Within r²SCAN, monoclinic Zr$_4$S$_5$O$_3$ (space group Pm, monoclinic) (remark: doubtful: the cell and its end members may not have kept one structure) is found to have an energy of mixing ΔE$_{mix}$ (reference states: ZrO$_2$ and ZrS$_2$, both in space group Pnma) of 75.09 meV per atom.